{"compound": "Nb₃O₂₄Sc₁₁", "space_group": "P1", "method": "r2SCAN", "remark": "signs depend on the cell's orientation", "SHG tensor component d22 [pm/V]": -0.78, "SHG tensor component d11 [pm/V]": 0.63, "SHG tensor component d33 [pm/V]": -0.54, "SHG tensor component d32 [pm/V]": 0.53, "SHG tensor component d23 [pm/V]": -0.33, "SHG tensor component d12 [pm/V]": 0.27}